Simulation summary

With DFT-PBEsol, we obtain for MgInBi (space group F-43m, No. 216) a lowest optical phonon at the zone centre (negative if imaginary) of 64.34 cm⁻¹.
With DFT-PBEsol, we obtain for the Y2IrNi (010) surface (space group Amm2, No. 38) (slab thickness = 11.6 Å) a density of states within about 0.2 eV of the Fermi level of 0.744 states/eV per atom.
With DFT-HSE06, we obtain for the (110) surface of WCrB2 (space group I41md) (5.3 Å film) a work function of 4.8 eV.
With DFT-PBEsol, we obtain for the Ru2Ni3Cu2 (11-20) surface (space group R-3m, No. 166) (slab thickness = 3.9 Å) a density of states within about 0.2 eV of the Fermi level of 1.448 states/eV per atom, a spin polarisation near the Fermi level of -44.33 % and a largest spin moment on one atom of 0.802 μB.